Compound & System & Theory & Result \\
\hline
first intermediate species in the mechanism by which HF2⁻ splits the Ga–P linkage of Ga(OH)2(H2O)–PH2 (a molecular cluster model of GaP) in water & 3 further explicit waters, etchant at 1 mol/L, a path on which the metal first binds the new group; at this point: with the bond whole and a new group other than water on the metal & ωB97M-V/SMD//B3LYP-D4 & Ga-P Wiberg bond order (bond to the leaving group) 0.95; intrinsic atomic orbital charge on the central Ga 1.14 e; intrinsic atomic orbital charge on the leaving P -0.21 e; Ga-F Wiberg bond order (new bond) 0.53 \\
second transition state in the aqueous oxidation of the Ga-P bond of Ga(OH)2(H2O)-PH2 (a cluster model of GaP) by H2O2 & 3 further explicit waters, etchant at 1 mol/L, multistep oxidation; at this point: Ga-O forms & ωB97M-V/SMD//B3LYP-D4 & Ga-P Wiberg bond order (bond to the leaving group) 0.64; intrinsic atomic orbital charge on the central Ga 1.13 e; intrinsic atomic orbital charge on the leaving P 0.83 e; Ga-O Wiberg bond order (forming bond) 0.10 \\
first transition state of Ga-P bond breaking in the wet etching of GaP by aqueous OH⁻ (cluster model Ga(OH)2(H2O)-PH2) & 1 further explicit water, etchant at 1 mol/L, hydrolysis; at this point: Ga-O forms and Ga-P breaks & ωB97M-V/SMD//B3LYP-D4 & Ga-P Wiberg bond order (bond to the leaving group) 0.24; intrinsic atomic orbital charge on the central Ga 1.27 e; intrinsic atomic orbital charge on the leaving P -0.65 e; Ga-O Wiberg bond order (forming bond) 0.38 \\
the first transition state in the aqueous cleavage of the Ga-P bond of Ga(OH)2(H2O)-PH2 (a cluster model of GaP) by acid hydrolysis with H3O⁺ & no further explicit waters, etchant at 1 mol/L, hydrolysis; at this point: 2 H transfers & ωB97M-V/SMD//B3LYP-D4 & Ga-P Wiberg bond order (bond to the leaving group) 0.82; intrinsic atomic orbital charge on the central Ga 1.21 e; intrinsic atomic orbital charge on the leaving P 0.01 e \\
1st intermediate of aq. Ga-P cleavage by HF (Ga(OH)2(H2O)-PH2, cluster model for GaP) & 6 further explicit waters, etchant at 1 mol/L, a path on which the metal first binds the new group; at this point: with the bond whole and a new group other than water on the metal & ωB97M-V/SMD//B3LYP-D4 & Ga-P Wiberg bond order (bond to the leaving group) 0.97; intrinsic atomic orbital charge on the central Ga 1.14 e; intrinsic atomic orbital charge on the leaving P -0.20 e; Ga-F Wiberg bond order (new bond) 0.52 \\
the intermediate in the aqueous oxidation of the Ga-P bond of GaCl2(H2O)-PH2 (a cluster model of GaP) by Br2 & 3 further explicit waters, etchant at 1 mol/L, multistep oxidation; at this point: with the bond whole and no new group other than water on the metal after the oxidant has split & ωB97M-V/SMD//B3LYP-D4 & Ga-P Wiberg bond order (bond to the leaving group) 0.43; intrinsic atomic orbital charge on the central Ga 0.95 e; intrinsic atomic orbital charge on the leaving P 0.39 e \\
TS2 for cleavage of the Ga–P bond of the GaP model cluster GaCl2(H2O)-PH2 by HBr in water & 3 further explicit waters, etchant at 1 mol/L, its parts already together, a path on which the metal first binds the new group; at this point: Ga-Br forms & ωB97M-V/SMD//B3LYP-D4 & Ga-P Wiberg bond order (bond to the leaving group) 0.67; intrinsic atomic orbital charge on the central Ga 0.76 e; intrinsic atomic orbital charge on the leaving P 0.33 e; Ga-Br Wiberg bond order (forming bond) 0.48 \\
the second transition state in the aqueous oxidation of the Ga-P bond of Ga(OH)2(H2O)-PH2 (a cluster model of GaP) by H2O2 with H3O⁺ & 3 further explicit waters, etchant at 1 mol/L, its parts already together, multistep oxidation; at this point: H transfer & ωB97M-V/SMD//B3LYP-D4 & Ga-P Wiberg bond order (bond to the leaving group) 0.74; intrinsic atomic orbital charge on the central Ga 1.17 e; intrinsic atomic orbital charge on the leaving P 0.90 e \\
intermediate in the aqueous cleavage of the Ga-P bond of Ga(OH)2(H2O)-PH2 (a cluster model of GaP) by water & 2 further explicit waters, in pure water, hydrolysis; at this point: with the bond whole and no new group other than water on the metal & ωB97M-V/SMD//B3LYP-D4 & Ga-P Wiberg bond order (bond to the leaving group) 0.64; intrinsic atomic orbital charge on the central Ga 1.22 e; intrinsic atomic orbital charge on the leaving P 0.30 e \\
first saddle point on the reaction path for Ga–P bond rupture by HF in water-solvated Ga(OH)2(H2O)-PH2 (cluster model for GaP) & 3 further explicit waters, etchant at 1 mol/L, a path on which the metal first binds the new group; at this point: Ga-F forms, Ga-O breaks and 3 H transfers & ωB97M-V/SMD//B3LYP-D4 & Ga-P Wiberg bond order (bond to the leaving group) 0.93; intrinsic atomic orbital charge on the central Ga 1.07 e; intrinsic atomic orbital charge on the leaving P -0.23 e; Ga-F Wiberg bond order (forming bond) 0.20 \\
second intermediate in the aqueous oxidation of the Ga-P bond of Ga(OH)2(H2O)-PH2 (a cluster model of GaP) by H2O2 & 3 further explicit waters, etchant at 1 mol/L, multistep oxidation; at this point: with the bond whole and a new group other than water on the metal after the oxidant has split & ωB97M-V/SMD//B3LYP-D4 & Ga-P Wiberg bond order (bond to the leaving group) 0.50; intrinsic atomic orbital charge on the central Ga 1.17 e; intrinsic atomic orbital charge on the leaving P 0.76 e \\
fourth transition state in the aqueous oxidation of the Ga-P bond of Ga(OH)2(H2O)-PH2 (a cluster model of GaP) by Cl2 & 3 further explicit waters, etchant at 1 mol/L, multistep oxidation; at this point: Ga-P breaks & ωB97M-V/SMD//B3LYP-D4 & Ga-P Wiberg bond order (bond to the leaving group) 0.40; intrinsic atomic orbital charge on the central Ga 1.12 e; intrinsic atomic orbital charge on the leaving P 0.46 e \\
the first transition state in the aqueous cleavage of the Ga-P bond of Ga(OH)2(H2O)-PH2 (a cluster model of GaP) by water & 1 further explicit water, in pure water, hydrolysis; at this point: 3 H transfers & ωB97M-V/SMD//B3LYP-D4 & Ga-P Wiberg bond order (bond to the leaving group) 0.75; intrinsic atomic orbital charge on the central Ga 1.16 e; intrinsic atomic orbital charge on the leaving P -0.04 e \\
the second transition state in the aqueous cleavage of the Ga-P bond of Ga(OH)2(H2O)-PH2 (a cluster model of GaP) by water & 4 further explicit waters, in pure water, hydrolysis; at this point: Ga-P breaks & ωB97M-V/SMD//B3LYP-D4 & Ga-P Wiberg bond order (bond to the leaving group) 0.32; intrinsic atomic orbital charge on the central Ga 1.25 e; intrinsic atomic orbital charge on the leaving P 0.18 e \\
the second intermediate in the aqueous cleavage of the Ga-P bond of Ga(OH)2(H2O)-PH2 (a cluster model of GaP) by HF & 6 further explicit waters, etchant at 1 mol/L, a path on which the metal first binds the new group; at this point: with the bond whole and a new group other than water on the metal & ωB97M-V/SMD//B3LYP-D4 & Ga-P Wiberg bond order (bond to the leaving group) 0.43; intrinsic atomic orbital charge on the central Ga 1.25 e; intrinsic atomic orbital charge on the leaving P 0.22 e; Ga-F Wiberg bond order (new bond) 0.45 \\
first transition state for NH3-assisted hydrolysis of the Ga–P bond in Ga(OH)2(H2O)-PH2 (GaP cluster model) in aqueous solution & 3 further explicit waters, etchant at 1 mol/L, hydrolysis; at this point: H transfer & ωB97M-V/SMD//B3LYP-D4 & Ga-P Wiberg bond order (bond to the leaving group) 0.74; intrinsic atomic orbital charge on the central Ga 1.17 e; intrinsic atomic orbital charge on the leaving P 0.12 e \\
third activated complex of the reaction in which HF splits the gallium–phosphorus bond of Ga(OH)2(H2O)-PH2 (a cluster mimicking GaP) in aqueous solution & 4 further explicit waters, etchant at 1 mol/L, a path on which the metal first binds the new group; at this point: Ga-P breaks & ωB97M-V/SMD//B3LYP-D4 & Ga-P Wiberg bond order (bond to the leaving group) 0.24; intrinsic atomic orbital charge on the central Ga 1.33 e; intrinsic atomic orbital charge on the leaving P 0.14 e \\